First-principles data

| compound | symmetry | theory | volume [Å³/atom] |
|---|---|---|---|
| stannite Cu2HgSiTe4 | I-42m | r2SCAN | 28.0 |
| Hg3TeSe2 | No. 9 | r2SCAN+rVV10 | 30.8 |